Simulation summary

Formula  System  Theory  Remark  Result
the reaction MoOBr2* → MoBr2* + O* on Mo(321)  -  RPBE//rev-vdW-DF2  a pose with a barely broken bond is lower; further bonds break past the saddle  activation energy from the adsorbed reactant 0.14 eV
F-43m 3C-SiC with Sn impurities filling 3.12% of the C sites (N_Sn = 1.5×10²¹ cm⁻³)  periodic array of neutral dopants, at the undoped r2SCAN lattice, no spin-orbit coupling  HSE06 on r2SCAN geometries  not checked against measurements  number of free carriers per dopant atom in the host bands 0.00; calculated bandgap of the undoped material 2.223 eV; calculated E_LUMO − E_HOMO of the doped cell over the sampled k-points 0.833 eV
the reaction CHNH2* → CNH2* + H* on N-terminated ε-TaN(10-11)  -  rev-vdW-DF2  not checked against measurements  reaction energy with each species adsorbed separately -0.33 eV
(0001) surface of wurtzite CoO bearing 5.7 bridging OH groups per square nanometre, representing cobalt native oxide  reaction C2H3O2* + H2 → AcOH + H* at a full inhibitor layer of acetic acid (bound by AcOH + OH* → C2H3O2* + H2O; 5.7 per nm²), 1.40 nm² cell, gas at 10 Pa  transition-state theory on optB88-vdW//r2SCAN+rVV10  r2SCAN+rVV10 missed its lab check on layers' densities and losses; this method nearly closes the oxide's gap  Arrhenius-form activation energy for release of the gaseous product from the surface at 250 °C 1.17 eV; log10 k in s⁻¹ for the product desorption step at 250 °C 6.2
amorphous oxide with a metal composition of In:Ga:Zn = 2:1:2  O atom (neighbours In at 2.14 Å (which has 5 O), In at 2.15 Å (6 O), In at 2.18 Å (6 O), Ga at 2.28 Å (5 O)), defect-free, quenched sample 4, 1 eV broadening, energy scale calibrated to ZnO's measured peak  r2SCAN with half a core hole  not checked against measurements; a learned potential made the glass  σ_peak (O K-edge absorption, 1st of 4 peaks) 1.09 Mb; σ_peak (O K-edge, 2nd of 4 peaks) 0.96 Mb; absolute height of the 3rd of 4 oxygen K-edge absorption peaks 0.83 Mb; peak absorption cross section σ_peak at the oxygen K edge (4th peak out of 4) 0.38 Mb
hydroxylated α-Al2O3(1-102) with 4.1 terminal OH and 4.1 bridging OH per nm², with HfCl4 adsorbed  coverage 0.82 per nm², intact  r2SCAN+rVV10  not checked against measurements; a bond of the surface opens  binding energy to the surface (negative if bound) -3.41 eV
amorphous In-Ga-Zn oxide (In:Ga:Zn = 3:1:2)  nearest metal to an H on metal at an O vacancy holding one H (charge -1; with two electrons trapped on metals)  r2SCAN ΔSCF  not checked against measurements; a learned potential made the glass; without the cell's charged background, about 0.2 eV higher per unit of positive charge; some sites may ionize in a larger cell; most sites are probably less stable than at charge +1  site-averaged Zn 2p CLS (4 Zn sites, site BE minus mean Zn BE in the defect-free film) 0.27 eV; minimum Zn 2p core-level shift (CLS) across 4 Zn sites, referenced to the mean Zn binding energy in the defect-free film 0.14 eV; Zn 2p core-level binding energy shift relative to the Zn average in the defect-free film (maximum over 4 sites where the atom is Zn) 0.49 eV
gas-phase reaction SiHMe(OEt)2 → SiMe(OEt) + EtOH  -  transition-state theory on ωB97M-V//PBE0-D3(BJ)  not checked against measurements  log10 of the high-pressure-limit unimolecular rate constant k∞ in s⁻¹ at 200 °C -22.9; log10 of the high-pressure-limit unimolecular rate constant k∞ in s⁻¹ at 300 °C -16.5; log10 of the high-pressure-limit unimolecular rate constant k∞ in s⁻¹ at 400 °C -12.1
a-InGaZnO4 at a low density of 5.53 g/cm³  In atom (neighbours O at 2.09, 2.10, 2.13, 2.19 and 2.21 Å; H at 2.23 Å; nearest metal Ga at 2.95 Å; 2.23 Å from the defect) at an O vacancy holding two H (charge +1; as two H on metals; the missing O was bonded to 2 In, 1 Ga and 1 Zn; nearest metals Ga at 1.7 Å, Zn at 2.0 Å, In at 2.6 Å, In at 2.9 Å and Ga at 3.1 Å)  r2SCAN meta-GGA  a learned potential made the glass; the structure isn't a minimum in HSE06; this form is never the stable one in HSE06  l = 0 component of the spin population in the atom's PAW augmentation sphere -0.002 electrons; l = 1 projected spin population in the atom's PAW augmentation sphere -0.002 electrons; d-projected spin population within the atomic PAW sphere 0.004 electrons
H_i point defect near the interface of a-HfO2 on a-In3GaZn2O8  0.8 Å into the amorphous In3GaZn2O8 from interface 2, bonded to 1 O at charge +1, bonded to 1 In at charge -1, Fermi level at the VBM of amorphous In3GaZn2O8, against H2 molecules  HISS  one site in one model; not checked against measurements  formation energy, charge state +1 -3.50 eV; formation energy, charge state -1 4.73 eV
gaseous Fe(CO)2(NO)  name: dicarbonyl(nitrosyl)iron  PBE0-D3(BJ)//ωB97X-D3(BJ)  not checked against measurements; a ground state's spin is unsure  adiabatic electron affinity 1.83 eV
NH_ads + O_ads -> OH_ads + N_ads on RhAl(110) (mixed Al/Rh-terminated)  -  rev-vdW-DF2  not checked against measurements  reaction energy with each species adsorbed separately 1.01 eV